First-principles data

At the DFT (r2SCAN) level, TaAl3 (I4/mmm, no. 139) (D022 structure, under a constant hydrostatic pressure of 8 GPa, in shear on (001) along [010], other stresses relaxed, stress and strain counted from the hydrostatic state) shows a strain normal to the shear plane at 21% shear strain of 3.6 %.
According to DFT (r2SCAN), PtAl2 (Fm-3m, no. 225) (fluorite-type structure, in shear on (001) along [110], other stresses relaxed) (remark: past the first instability in r2SCAN) has a strain normal to the shear plane at 31.5% shear strain of -10.0 %, a strain normal to the shear plane at 35% shear strain of -11.1 %, a strain normal to the shear plane at 38.5% shear strain of -12.0 %, a strain normal to the shear plane at 42% shear strain of -12.2 % and a strain normal to the shear plane at 42.9% shear strain of -12.5 %.
At the DFT (r2SCAN) level, an ordered alloy with Sb substituting for 1 of 8 N atoms in AlN (P63mc, no. 186) (wurtzite structure, neutral Al8N7Sb cell of symmetry P3m1, in shear on (10-10) along [-12-10], other stresses relaxed) shows a strain normal to the shear plane at 19.2% shear strain of 2.9 % and a strain normal to the shear plane at 20.1% shear strain of 3.1 %.
According to r2SCAN+rVV10, WSe2 (P63/mmc) (2H polytype, in shear on (0001) along [2-1-10], other stresses relaxed) has a strain normal to the shear plane at 1.4% shear strain of 0.0 %, a strain normal to the shear plane at 3.5% shear strain of 0.3 %, a strain normal to the shear plane at 5.2% shear strain of 0.6 %, a strain normal to the shear plane at 6.1% shear strain of 0.8 %, a strain normal to the shear plane at 7% shear strain of 1.1 % and a strain normal to the shear plane at 7.9% shear strain of 1.2 %.